Computed values

crystal & symmetry & system & functional & remark & result & experiment \\
\hline
Nb$_4$Ta$_3$Mo$_2$ & P$\bar{3}$m1 & lattice parameters set to Nb$_4$W$_3$Mo$_2$ values & PBEsol & doubtful & density of states within about 0.2 eV of the Fermi level 0.950 states/eV per atom & - \\
ordered In$_{0.5}$Ga$_{0.5}$Se & Fd$\bar{3}$m & - & r2SCAN & - & volume 23.4 Å³/atom & - \\
MgScAlHfO$_6$ & R3 & lattice parameters set to MgAlGaHfO$_6$ values & r2SCAN & - & elastic constant C33 319.1 GPa; elastic constant C44 108.4 GPa; Poisson's ratio (Hill average) 0.308; longitudinal speed of sound in a polycrystal 7.960 km/s; transverse speed of sound in a polycrystal 4.194 km/s; elastic Debye temperature 646.1 K & - \\
Mn$_3$Fe$_3$Co$_2$Ni$_2$ & P4mm & under biaxial strain of -2.25% in the (001) plane, other dimensions fixed & PBEsol & doubtful & density of states within about 0.2 eV of the Fermi level 1.373 states/eV per atom; spin polarisation near the Fermi level 14.28 %; largest spin moment on one atom 2.034 μB; energy relative to the unstrained cell 14.47 meV/atom; mean in-plane stress, positive in tension -11.28 GPa & - \\
InCrBF6 & P1 & spins parallel & LDA+U & - & largest spin moment on one atom 3.779 μB & - \\
Nb$_6$CrOsRu$_4$ & Immm & - & PET-OMat-S (machine-learned potential) & - & volume 15.9 Å³/atom & - \\
Mn$_2$SbBi & R$\bar{3}$m & - & SOGGA & - & formation energy 0.31 eV/atom & - \\
Ag8In3Bi & R3m & - & HSE06 & - & volume 20.8 Å³/atom & - \\
In$_3$B$_2$As$_5$ & Imm2 & +3% biaxial strain parallel to (100) & PET-OMAD-S (machine-learned potential) & - & energy relative to the unstrained cell 17.52 meV/atom; mean in-plane stress, positive in tension 4.107 GPa & - \\
LaAg3O4 & Pm-3n & - & SevenNet-0 (machine-learned potential) & without LO-TO splitting & highest zone-center phonon 407 cm-1 & - \\
BaCr$_4$InO$_7$ & F$\bar{4}$3m & - & r2SCAN & - & volume 13.4 Å³/atom & - \\
TiN & P$\bar{6}$m2 & - & r2SCAN & - & longitudinal speed of sound in a polycrystal 9.690 km/s; transverse speed of sound in a polycrystal 5.724 km/s; elastic Debye temperature 881.5 K & TiN (Fm-3m): longitudinal speed of sound 9.4 km/s (Brillouin scattering), transverse speed of sound 5.72 km/s (Brillouin scattering), Debye temperature 650 K \\
CHP$_5$O$_3$ & Cc & - & HSE06+D3 & - & calculated band gap 1.57 eV & - \\
C$_{10}$H$_{24}$Cu$_2$N$_4$O$_8$ & P$\bar{1}$ & pressure: 8 GPa & MVS & not the ground state; doubtful: the gap is so narrow that the bands may be inverted & electron effective mass 2.43 m_e & - \\
Pt$_2$HfGe$_2$ & I4/mmm & - & PBEsol & - & volume 17.0 Å³/atom & - \\
TaNb$_2$Cr$_2$N$_5$ & Imm2 & pressure: 10 GPa & HISS & - & calculated band gap 0.00 eV & - \\
Sn$_2$V$_2$SSe$_7$ & P3m1 & - & r2SCAN+D3(BJ) & - & density 5.731 g/cm³; mean distance to the nearest neighbour 2.614 Å; lattice constant a 3.590 Å; lattice constant c 23.98 Å; mean distance from the Sn site to its 6 nearest neighbours 2.704 Å & - \\
CuInGa$_4$Se$_8$ & P$\bar{4}$2m & - & optB86b-vdW & - & calculated band gap 0.38 eV & - \\
La$_2$GeCl$_2$ & R$\bar{3}$m & +2.4% biaxial strain parallel to (0001) & HSE06+D3 & - & calculated band gap 0.94 eV & - \\
Mo$_3$S$_2$Se$_4$ & P3m1 & - & HSE06+D3(BJ) & doubtful: it includes the strain energy of another functional's geometry & formation energy -0.82 eV/atom & - \\
CsBi$_4$Te$_6$ & C2/m & +2% biaxial strain parallel to (100) & PBEsol & - & hole mass (harmonic mean over directions) 0.159 m_e; energy relative to the unstrained cell 5.699 meV/atom; mean in-plane stress, positive in tension 1.196 GPa & - \\
La3RhS2 & I4/mmm & - & PBEsol & doubtful & density of states within about 0.2 eV of the Fermi level 0.815 states/eV per atom & - \\
Cd$_2$Be$_3$Se$_5$ & I$\bar{4}$m2 & - & MACE-MPA-0 (machine-learned potential) & - & lowest optical phonon at the zone centre (negative if imaginary) 38.20 cm⁻¹ & - \\
CdMnSe$_2$ & R3m & - & r2SCAN & not the ground state & electron effective mass 0.09 m_e & - \\